Calculated properties

We ran LAK on Cu2LiGe (Fm-3m) (remark: not checked against measurements) and found that its ballistic conductance per unit area across the (001) plane is 0.801 ×10¹⁵ S/m², its ballistic conductance per unit area across the (110) plane is 0.787 ×10¹⁵ S/m², its ballistic conductance per unit area across the (111) plane is 0.806 ×10¹⁵ S/m² and its mean ballistic G/A, averaged over all planes is 0.797 ×10¹⁵ S/m².